optB88-vdW//rev-vdW-DF2 predicts that the reaction Mo(N(CH3)2)4* → Mo(CH3NCH2)(N(CH3)2)3* + H* on Mo(321) precovered with 5.4 Al per nm² (1.67 nm² cell) (remark: the same calculation in rev-vdW-DF2 missed its lab check on clean surfaces' barriers) has an energy barrier for the surface reaction from the adsorbed initial state of 0.27 eV and a transition-state level on the energy profile, with the gas-phase reactant as zero of -2.48 eV.
rev-vdW-DF2 gives the decomposition of surface-bound BHF to surface-bound BF and hydrogen adatom on Ir(100) (remark: this method missed its lab check; the saddle is mainly another motion than the bond's breaking) an energy barrier for the surface reaction from the adsorbed initial state of 0.00 eV.
optB88-vdW//rev-vdW-DF2 gives the reaction Rh(MeCp)(chd)* → Rh(cyclo[CH2CHCHCHCHCH])(MeCp)* + H* on Rh(111) precovered with 7.6 CO per nm² (1.57 nm² cell, chd: 1,3-cyclohexadiene) (remark: the same calculation in rev-vdW-DF2 missed its lab check on clean surfaces' barriers; the barrier may be too high, as the path starts above the reactants' lowest state) an energy barrier for the surface reaction from the adsorbed initial state of 0.72 eV and a difference in gas-referenced transition-state energy between the covered and clean surfaces (covered − clean) of -0.79 eV.
rev-vdW-DF2 predicts that the SiHCl2–Cl bond-breaking step SiHCl3* → SiHCl2* + Cl* on Si-terminated t-MoSi2(112) with 1.8 C6H6 nm⁻² preadsorbed (supercell area of 1.65 nm²) (remark: this method missed its lab check on clean surfaces' barriers; a lower path may have been missed; the saddle is mainly another motion than the bond's breaking) has an energy barrier for the surface reaction from the adsorbed initial state of 0.49 eV and a transition-state level on the energy profile, with the gas-phase reactant as zero of -0.12 eV.
optB88-vdW//rev-vdW-DF2 predicts that the elementary step SiH2N(C(CH3)(NCH3))(CH3)* → SiH2* + Me-amd* on Ni/Si-terminated NiSi(010), axis setting b < a < c (Me-amd: N,N'-dimethylacetamidinate) (remark: the same calculation in rev-vdW-DF2 missed its lab check) has an energy barrier for the surface reaction from the adsorbed initial state of 0.47 eV.
RPBE//rev-vdW-DF2 gives WO2Cl* → WO2* + Cl* on O-precovered, Si-terminated tetragonal WSi2(112) (12.9 O/nm²) (supercell area of 1.24 nm²) (remark: the surface itself rearranges; the layer rearranges into a higher form than its reference, and a lower one may exist; the saddle has no imaginary mode on a rigid slab; may include a further rebuilding of the surface) an energy barrier for the surface reaction from the adsorbed initial state of 0.29 eV and an E_a,rev (from separately adsorbed products) of 0.34 eV.
RPBE//rev-vdW-DF2 gives the reaction AlH(CH3)2* → AlH(CH3)* + CH3* on Al/Sc-terminated Al3Sc(111) precovered with 4.3 N(CH3)2 per nm² (supercell area of 1.16 nm²) (remark: the barrier may be far too high, as the path may not begin at the reactant's lowest pose; the surface itself rearranges) an energy barrier for the surface reaction from the adsorbed initial state of 1.83 eV and a transition-state level on the energy profile, with the gas-phase reactant as zero of 1.41 eV.
optB88-vdW//rev-vdW-DF2 gives the reaction SiH3N(CH3)2* → N(CH3)2* + SiH3* on Ni-terminated δ-Ni2Si(100) (axes b < a < c) precovered with 2.9 PF3 per nm² (1.05 nm² cell) (remark: the same calculation in rev-vdW-DF2 missed its lab check on clean surfaces' barriers; the layer rearranges into a higher form than its reference, and a lower one may exist; an adsorbed state may be short-lived; it may split as it lands) an energy barrier for the surface reaction from the adsorbed initial state of 0.79 eV.
rev-vdW-DF2 predicts that the formation of AlH* and Me-amd* from AlH(Me-amd)* on the RuAl(110) surface terminated by aluminum and ruthenium (Me-amd: N,N'-dimethylacetamidinate) (remark: this method missed its lab check; only an estimate, as no saddle converged) has an energy barrier for the surface reaction from the adsorbed initial state of 1.01 eV.
RPBE//rev-vdW-DF2 predicts that CH3NCH2_ads → CH3NCH_ads + H_ads on aluminum-terminated NiAl(100) has an energy barrier for the surface reaction from the adsorbed initial state of 0.61 eV and a transition-state level on the energy profile, with the gas-phase reactant as zero of -1.23 eV.
r2SCAN+rVV10//rev-vdW-DF2 gives the reaction Al(C2H5)2(Cp)* → Al(C2H5)2* + (Cp)* on Al-terminated Ni2Al3(10-11) (remark: the same calculation in rev-vdW-DF2 missed its lab check; an adsorbate's ring lies on the surface, and has nearly left its metal; the barrier may be too low, as DFT didn't follow the whole path) an energy barrier for the surface reaction from the adsorbed initial state of 0.15 eV.
optB88-vdW//rev-vdW-DF2 predicts that the loss of one H atom from adsorbed HfHNF to the Hf/N-terminated HfN(100) surface, leaving HfNF* and H* (remark: the same calculation in rev-vdW-DF2 missed its lab check) has an energy barrier for the surface reaction from the adsorbed initial state of 0.97 eV.
RPBE//rev-vdW-DF2 predicts that the reaction N2H4* → NH2NH* + H* on Ru(10-15) precovered with 1.2 chd per nm² (1.69 nm² cell, chd: 1,3-cyclohexadiene) has an energy barrier for the surface reaction from the adsorbed initial state of 1.06 eV and an E_a,rev (from separately adsorbed products) of 1.65 eV.
r2SCAN+rVV10//rev-vdW-DF2 gives the reaction Co(EtCp)* → Co(cyclo[C(CHCH3)CHCHCHCH])* + H* on Co/Si-terminated CoSi2(110) (remark: the same calculation in rev-vdW-DF2 missed its lab check) an energy barrier for the surface reaction from the adsorbed initial state of 0.74 eV.
rev-vdW-DF2 gives the reaction RhCl(CO)2* → RhCl(CO)* + CO* on Si-terminated MnP-type RhSi(011) (axes b < a < c) precovered with 7.6 Cl per nm² (supercell area of 1.58 nm²) (remark: this method missed its lab check on clean surfaces' barriers; the layer rearranges into a higher form than its reference, and a lower one may exist; an adsorbed state may be short-lived) an energy barrier for the surface reaction from the adsorbed initial state of 0.63 eV.
optB88-vdW//rev-vdW-DF2 predicts that the decomposition of surface-bound PtF2 to surface-bound PtF and fluorine adatom on Pt(111) (remark: the same calculation in rev-vdW-DF2 missed its lab check) has an energy barrier for the surface reaction from the adsorbed initial state of 0.30 eV.